DFT results

Hf2O (P-3m1) by HSE => density of states within about 0.2 eV of the Fermi level 0.186 states/eV per atom, mean Fermi velocity 7.894 10⁵ m/s
TaNiSi (F-43m), -2% biaxial strain in the (001) plane by GGA-PBEsol => resistivity at 300 K 55.9 μΩ cm
monoclinic ordered Rb0.4Li0.6I (C2/m) by PET-MAD-S 1.6 (machine-learned potential) => volume 36.3 Å³ per atom
tetragonal AgIn2PSe2 (I-4m2) by HSE => calculated smallest direct gap 0.885 eV
hexagonal Sr2NiCuAs2 (P-6m2) by SevenNet-l3i5 (machine-learned potential) => shear modulus (Hill average) 29.56 GPa, Young's modulus (Hill average) 75.96 GPa, elastic constant C11 112.4 GPa, elastic constant C12 45.24 GPa, elastic constant C13 35.66 GPa, elastic constant C33 81.30 GPa
D03 Fe3Ga (Fm-3m), P = 2 GPa by GGA-PBEsol (remark: without LO-TO splitting) => highest zone-center phonon frequency 291 cm⁻¹
cubic Ag3NbSe4 (P-43m) by GGA-PBEsol => formation energy -0.38 eV per atom
AgCuZnSnTe4 (I-4) by r²SCAN => lattice constant a 6.235 Å, lattice constant c 12.49 Å, density 5.920 g/cm³, mean distance to the nearest neighbour 2.636 Å
orthorhombic PbCd2S3 (Imm2) by r²SCAN => mean electronic relative permittivity 5.830, long-wavelength refractive index (mean over directions) 2.415
HfSn2O6 (P-31m), +2.4% uniaxial strain along [0001], other dimensions held by GGA-PBEsol (remark: without LO-TO splitting) => highest zone-center phonon frequency 682 cm⁻¹
tetragonal Cd4ZnSeTe4 (I-4m2), -1.5% biaxial strain parallel to (001) by HSE => calculated smallest direct gap 1.449 eV, energy relative to the unstrained cell 2.214 meV/atom, mean in-plane stress, positive in tension -0.730 GPa
rhombohedral Sr2Ca (R-3m) by HISS => calculated band gap 0.00 eV